Calculated properties

Mo(110)/a-Al2O3/Mo(110) (+6.2 O/nm²), Mo atom (bonded to 1 Si at 2.50 Å and 12 Mo at 2.68 to 3.14 Å; bonded to the added Si; 2.3 Å into the electrode from the electrode's outer plane) at Si on Mo's site (0.3 Å into the electrode from the electrode's outer plane) in a stack; PBEsol ΔSCF on r²SCAN geometries (remark: atoms' shifts narrowly missed their lab check; one small model of the interface; the stack has a lower, rebuilt form); core-level Mo 3d5/2 binding energy (from the Fermi level, calibrated to one measured line): 227.97 eV; core-level Mo 3d binding-energy shift (relative to the mean line inside the electrode without the defect): -0.16 eV; initial-state part of the Mo 3d shift (relative to the mean line inside the electrode without the defect): -0.18 eV; final-state (screening) part of the Mo 3d shift (relative to the mean line inside the electrode without the defect): 0.02 eV